Task: estimate the vdW-DF result for AgBaGa2In in Imm2.
Answer: density of states within about 0.2 eV of the Fermi level 0.398 states/eV per atom

Q: What does PBEsol give for BaTaO2 in C2/m (remark: doubtful: it relaxed to a cell whose proportions differ from the given one's by over 8%)?
A: The volume is 14.1 Å³/atom.

Task: estimate the PBEsol+DMFT result for HfO6TaV2 in R3 (remark: not the ground state).
Answer: largest lasting moment of a d shell in the paramagnet 2.761 μB and largest instantaneous moment of a d shell 2.887 μB

Q: What does vdW-DF-C09 give for BaCaMo2O8 in I-4?
A: The electron effective mass is 2.21 m_e.